Computed values

Task: estimate the rev-vdW-DF2 result for MeSO3H adsorbed on bare RuO2(110) (coverage 0.85 per nm², reacted: split into CH3SO3 (on Ru) and H (on O), 1 O-H bond opened).
Answer: shortest O_ads–Ru_surf bond distance 2.10 Å

Q: What does rev-vdW-DF2 give for atomic O adsorbed on Ru(0001) precovered with 3.9 O per nm² (1.02 nm² cell)?
A: The smallest bond length between O of the adsorbate and Ru of the surface is 1.98 Å.

Q: What does r2SCAN+rVV10 give for O3 on clean RuAl(110) (coverage 1.00 per nm², reacted: split into 3 × O (on Al and Ru), 2 O-O bonds opened)?
A: The shortest O_ads–Ru_surf bond distance is 2.01 Å and the shortest O_ads–Al_surf bond distance is 1.77 Å.